{"formula": "double perovskite barium zinc tungstate", "case": "substitutional vanadium on the tungsten site, 1 in 4", "xc": "DFT-PBEsol", "largest single-site spin moment (m_max) [μB]": 0.092}
{"formula": "CsNpCuS3", "sg": "Cmcm", "xc": "DFT-HSE06", "largest single-site spin moment (m_max) [μB]": 2.896}
{"formula": "ZnTa2O6 (zinc tantalate)", "sg": "P4_2/mnm", "case": "C_O center (site 1 of 2), 1 in 24", "xc": "DFT-PBEsol", "remark": "doubtful: two programs disagree under PBEsol", "largest single-site spin moment (m_max) [μB]": 0.938}
{"formula": "beta-magnesium molybdate", "case": "P_Mg center (site 1 of 2), 25% P", "xc": "DFT-r2SCAN", "remark": "doubtful: two programs disagree under PBEsol", "largest single-site spin moment (m_max) [μB]": 0.428}
{"formula": "YIrZn4", "sg": "F-43m", "case": "neutral Va_Ir center, 24-atom cell", "xc": "r2SCAN+rVV10", "largest single-site spin moment (m_max) [μB]": 0.053}
{"formula": "LaAuS2", "sg": "Pc", "case": "As_S center (next to 2 Au), 1 in 16", "xc": "DFT-PBEsol", "remark": "doubtful: the result may have an error that comes from the set-up or the analysis", "largest single-site spin moment (m_max) [μB]": 0.182}
{"formula": "Tl2ReBr6", "sg": "C2/m", "xc": "DFT-r2SCAN", "remark": "not the ground state", "largest single-site spin moment (m_max) [μB]": 2.139}
{"formula": "Rb2VCl3F", "sg": "Immm", "xc": "HISS", "remark": "not the ground state", "largest single-site spin moment (m_max) [μB]": 2.459}
{"formula": "KSmF4(001) slab", "sg": "Pnma", "case": "15.3 Å film", "xc": "DFT-r2SCAN", "largest single-site spin moment (m_max) [μB]": 4.804}
{"formula": "CuPbF6(11-20) slab", "sg": "R-3", "case": "10.8 Å film", "xc": "DFT-HSE06", "largest single-site spin moment (m_max) [μB]": 0.853}
{"formula": "Cs2IrCl4Br2(100) slab", "sg": "I4/mmm", "case": "14.8 Å film", "xc": "DFT-r2SCAN", "largest single-site spin moment (m_max) [μB]": 0.640}
{"formula": "K2MnI5", "sg": "I4mm", "xc": "DFT-PBEsol", "largest single-site spin moment (m_max) [μB]": 3.758}
{"formula": "FeF2 (ferrous fluoride)", "sg": "C2/m", "case": "(110) slab, 3.7 Å film", "xc": "HISS", "remark": "not the ground state", "largest single-site spin moment (m_max) [μB]": 3.591}
{"formula": "LiH2SeI", "sg": "Pmma", "case": "Sb_Se center, 1 in 8", "xc": "DFT-HSE06", "remark": "doubtful: the result may have an error that comes from the set-up or the analysis", "largest single-site spin moment (m_max) [μB]": 0.072}
{"formula": "MgCrGaS4", "sg": "Imma", "xc": "r2SCAN+rVV10", "largest single-site spin moment (m_max) [μB]": 2.874}
{"formula": "Ir2NiO6(001) slab", "sg": "P4_2/mnm", "case": "13.9 Å film", "xc": "HSE12s", "largest single-site spin moment (m_max) [μB]": 1.767}
{"formula": "β-RbCrCl3", "sg": "C2/m", "case": "(100) surface, 12.0 Å film", "xc": "r2SCAN+rVV10", "remark": "not the ground state", "largest single-site spin moment (m_max) [μB]": 3.584}
{"formula": "Cr5NiS8(100) slab", "sg": "P-1", "case": "10.1 Å film", "xc": "DFT-HSE06", "remark": "not the ground state", "largest single-site spin moment (m_max) [μB]": 2.943}
{"formula": "orthorhombic ZnGeN2", "sg": "Pna21", "case": "W substituting for Zn, 1 in 8", "xc": "mTASK", "largest single-site spin moment (m_max) [μB]": 1.218}
{"formula": "Ag2FeSnSe4", "sg": "Pmn21", "xc": "TM", "largest single-site spin moment (m_max) [μB]": 3.230}
{"formula": "MnPdO4", "sg": "C2/m", "xc": "AK13", "remark": "not the ground state", "largest single-site spin moment (m_max) [μB]": 3.052}
{"formula": "M'-type yttrium tantalate", "case": "Mo_Ta center, 1 in 4", "xc": "r2SCAN+D3(BJ)-ATM", "remark": "doubtful: differences from other cells or methods may come from unequal k-meshes, smearings or other settings", "largest single-site spin moment (m_max) [μB]": 0.548}
{"formula": "Ca3Mn6SI17", "sg": "Cm", "xc": "rVV10", "largest single-site spin moment (m_max) [μB]": 4.516}
{"formula": "Cr2Ti3NbN6", "sg": "P3m1", "xc": "DFT-HSE06", "largest single-site spin moment (m_max) [μB]": 2.574}
{"formula": "ZrMoO4(100) slab", "sg": "Cmmm", "case": "6.7 Å film", "xc": "DFT-HSE06", "largest single-site spin moment (m_max) [μB]": 1.148}
{"formula": "CoC4N2H8O4", "sg": "C2/m", "case": "2D slab, 1 layer", "xc": "SOGGA", "largest single-site spin moment (m_max) [μB]": 2.570}
{"formula": "monoclinic tungstic oxide", "sg": "P2_1/c", "case": "Na_W center (site 2 of 2), 1 in 8", "xc": "DFT-r2SCAN", "largest single-site spin moment (m_max) [μB]": 1.224}
{"formula": "MnSn4Te2Se3", "sg": "Cm", "xc": "r2SCAN0", "largest single-site spin moment (m_max) [μB]": 4.574}
{"formula": "3C-BaOsO3", "case": "neutral Va_Ba center, 35-atom cell", "xc": "HISS", "largest single-site spin moment (m_max) [μB]": 1.357}
{"formula": "Cs2VBr6", "sg": "Fm-3m", "xc": "DFT-PBEsol", "largest single-site spin moment (m_max) [μB]": 1.058}
{"formula": "K2MnH6(110) slab", "sg": "Fm-3m", "case": "8.6 Å film", "xc": "DFT (LDA)", "largest single-site spin moment (m_max) [μB]": 3.353}
{"formula": "Sr3MnN3", "sg": "Cmcm", "xc": "DFT-r2SCAN", "largest single-site spin moment (m_max) [μB]": 1.671}